Calculated properties

At the PBEsol ΔSCF on r2SCAN+rVV10 geometries level, an N atom (in C4H14N3Zr; bonded to 2 H and Zr; accepting an H bond from N) of the adsorbed product of the step N-Zr(NMe2)3* + NH3 → N-Zr(NH2)(NMe2)2* + HNMe2 (earlier: Zr(NMe2)4 binds at N-H and loses NMe2 as HNMe2) on β-Si3N4 (0001) facet functionalized with NH2 at 6.0/nm² and NH at 6.0/nm² (areal coverage of 0.67 per square nanometer) (remark: its lab check passed, but had no case like this; the product may have lower forms) shows a N 1s core-level binding energy (CLBE, from the surface's pre-adsorption vacuum level, aligned to one measured peak) of 401.13 eV and a ΔE_B(N 1s) relative to the substrate line of 0.58 eV.

According to r2SCAN ΔSCF on r2SCAN+rVV10 geometries, an N atom (in C9H22N3, which has no bond to the surface; bonded to H and 2 C; donating an H bond to O) of reacted N,N'-diisopropyl-N'',N''-dimethylguanidine (turned into C9H22N3 (with H from the slab, with no bond to the surface)) on α-cristobalite SiO2(101) surface with 4.9 single silanol groups per nm² (areal coverage of 0.61 per square nanometer) (remark: its lab check passed, but had no case like this; other products may be lower) has a N 1s core-level binding energy (CLBE, from the surface's pre-adsorption vacuum level, aligned to one measured peak) of 405.20 eV.